DFT results

Task: estimate the rev-vdW-DF2 result for Ti3NbS8 (P-3m1).
Answer: volume 19 Å³ per atom

Task: estimate the PET-OMAD-S (machine-learned potential) result for Zr2NbPd (P4/mmm) (remark: without LO-TO splitting).
Answer: highest zone-center phonon frequency 202 cm⁻¹

Task: estimate the HSE06 result for a SrCa3Zn(010) slab (Cm) (6.2 Å thick).
Answer: calculated band gap 0.0 eV

Q: What does PBEsol give for EuCr2As2 (Immm)?
A: The lattice constant a is 3.853 Å, the lattice constant b is 3.855 Å and the lattice constant c is 11.98 Å.

Q: What does HSE06 give for a CoAl5(10-10) slab (P-3m1) (4.9 Å thick) (remark: doubtful: it includes the strain energy of another functional's geometry)?
A: The surface energy is 1.1 J/m².

Task: estimate the PBEsol result for the (100) surface of Mg2IrZn2 (C2/c) (9.1 Å film).
Answer: work function 2.8 eV

Task: estimate the HSE06 result for GaBiO4 (Cmmm).
Answer: volume 12 Å³ per atom

Q: What does PBEsol give for the neutral Nb_{V} defect (site 2 of 4) in NbVCo2Ge2 (Pm) (48-atom cell, μi = μi(pure element))?
A: The formation energy is -0.4 eV.

Q: What does PET-OMat-S (machine-learned potential) give for a Zr5Ru(100) slab (C2/m) (15.4 Å thick)?
A: The surface energy is 1.4 J/m².

Task: estimate the MACE-MPA-0 (machine-learned potential) result for a Li4IrO5(110) slab (I4/m) (9.4 Å thick).
Answer: surface energy 0.6 J/m²

Task: estimate the MACE-MPA-0 (machine-learned potential) result for the neutral V_{Ni} defect in NiGeP3 (Cc) (30-atom cell, μi = μi(pure element)).
Answer: formation energy 2.0 eV

Task: estimate the r2SCAN result for Zr substituting for Ti in TiMn2Pt (P4/mmm) (1 in 8).
Answer: lattice constant a 3.879 Å, lattice constant c 3.980 Å, mean distance from the doped site to its 12 nearest neighbours 2.814 Å and change in volume per atom 1.446 %

Task: estimate the HSE06 result for a Na3Ca2BiO6(001) slab (Fddd) (5.0 Å thick).
Answer: calculated smallest direct gap 2.888 eV

Q: What does optPBE-vdW give for an ordered In0.8Al0.2P0.8As0.2(100) slab (I-4m2) (6.2 Å thick)?
A: The calculated smallest direct gap is 0.905 eV.

Task: estimate the HSE06 result for PdPtGe (P63mc) (remark: doubtful: it includes the strain energy of another functional's geometry).
Answer: formation energy -0.6 eV per atom

Q: What does BEEF-vdW give for the Mg_{Rh} defect in Rh (1 in every 27 substituted)?
A: The density of states within about 0.4 eV of the Fermi level is 1.540 states/eV per atom.